DFT results

formula & symmetry & case & method & result \\
\hline
Mo$_{2}$ZrN$_{3}$ & Cmc2$_{1}$ & - & MACE-MPA-0 (machine-learned potential) & mean atomic volume 11.0 Å³/atom \\
In3Ga2P3Sb2 & Cm & - & PET-MAD-S 1.6 (machine-learned potential) & mean atomic volume 26.9 Å³/atom \\
NiCoSi$_{2}$ & Pmn2$_{1}$ & (010)-oriented surface, t$_{film}$ = 15.4 Å & DFT-LDA & surface energy σ 3.09 J m⁻² \\
PdTiGe & P$\bar{6}$2m & Sb$_\text{Ge}$ (next to 6 Pd and 3 Ti), 1 of 9 replaced & MS2 & electronic density of states near the Fermi level (within about 0.4 eV) 0.566 states/eV per atom \\